r2SCAN+rVV10 gives free-OH-terminated a-SiO2 with 4.1 HCl/nm² adsorbed (rearranged structure) (lateral cell area of 1.45 nm²) (remark: a rebuilt layer, which a real surface needn't reach; one patch of a glass that a learned potential made) a shift of the vacuum level from the unmodified surface (against the potential deep in the slab) of 0.23 eV.
a collision-limit estimate on PBE0-D3(BJ) gives the gas-phase reaction GaBr3(thf) → GaBr3 + THF (thf: tetrahydrofuran) (remark: not checked against measurements) a log10 of an upper bound on the high-pressure rate constant in s⁻¹ (200 °C) of 7.2, a log10 of an upper bound on the high-pressure rate constant in s⁻¹ (300 °C) of 9.1 and a log10 of an upper bound on the high-pressure rate constant in s⁻¹ (400 °C) of 10.5.
PBEsol ΔSCF on r2SCAN+rVV10 geometries predicts that an In atom (bonded to 3 C, and to 3 Mo of the surface) of intact adsorbed InMe3 on adsorbate-free Mo(110) (0.89 nm⁻² coverage) (remark: not checked against measurements; partly dissociated, with a bond stretched by over 18%; at best metastable, as a reacted form is lower) has a core-level In 3d5/2 binding-energy shift (relative to In bonded to 3 C in gaseous InMe3, after adding the adsorbate-free surface's work function) of -2.23 eV.
CCSD(T)//ωB97X-D3(BJ) predicts that O atom elimination from ZrOBr upon gas-phase electron capture to leave the ZrBr⁻ anion (remark: not checked against measurements; some of this molecule's thresholds have a large triples correction) has a thermochemical threshold energy at 0 K of 6.73 eV.
r2SCAN+rVV10 gives trihydrido(trimethylamine)aluminium adsorbed on amorphous Si3N4 with 4.3 NH2 and 4.3 NH per 100 Å² of surface (lateral cell area: 1.16 nm²) (remark: one patch of a glass that a learned potential made; the slab has a lower form) a shortest distance from the molecule's Al to the surface's N of 2.13 Å, an elongation of the molecule's most stretched Al-N bond on adsorption of 9 % and a net Bader charge of the adsorbed molecule of 0.04 e.
rev-vdW-DF2 predicts that a single P dopant replacing a host atom 1.8 Å under the Rh(100) surface (remark: this method missed its lab check on pure metals; metastable, as the impurity lies lower away from the site) has a substitution energy (P taken from gaseous PH3 minus 3/2 H2, Rh returned to solid Rh) of -0.77 eV and a segregation energy (from the like site 3.7 Å deep, negative if this site is favored) of -0.40 eV.
LAK on r2SCAN geometries predicts that an O atom (neighbours Ga at 1.83 Å (which has 3 O), Zn at 1.95 Å (4 O), In at 2.16 Å (5 O); 3.12 Å from the defect) at an O vacancy (charge +1; the missing O was bonded to 2 Ga and 1 Zn; nearest metals Ga at 1.9 Å, Zn at 2.0 Å, Ga at 2.2 Å, Ga at 3.7 Å and Zn at 3.9 Å) in In-Ga-Zn oxide (amorphous, 1:3:2 metal atomic ratio) (remark: not checked against measurements; a learned potential made the glass; this form is never the stable one in HSE06) has an isotropic ¹⁷O hyperfine coupling of -33.9 MHz, a principal ¹⁷O hyperfine value (smallest in size) of -22.2 MHz, a principal ¹⁷O hyperfine value (middle in size) of -22.5 MHz and a principal ¹⁷O hyperfine value (largest in size) of -57.0 MHz.
a mean-field microkinetic model on r2SCAN+rVV10//rev-vdW-DF2 (worse than guessing on published processes) predicts that thermal ALD of Ni2Si on Ni-terminated δ-Ni2Si(100) (axes b < a < c) from Ni(tmeda)Cl2, then SiH3Cl (doses: 10 Pa for 2 s then 100 Pa for 10 s, with 5 s purges, tmeda: tetramethylethylenediamine) (remark: this model missed its lab check; growth from the precursor alone may be false; the model has no sink for the precursor's carbon, so any that stays limits growth; some by-products' volatility is assumed; the precursor may be bound too weakly, as this method favours another spin; saturation is unsure, as dense layers rebuild the surface; self-limited growth, off the film's composition; the amount may depend on the film's assumed reach) has a net Ni growth per cycle (100 °C) of 19 atoms/nm², a net Si growth per cycle (100 °C) of 38 atoms/nm², a net Ni growth per cycle (200 °C) of 27 atoms/nm² and a net Si growth per cycle (200 °C) of 54 atoms/nm².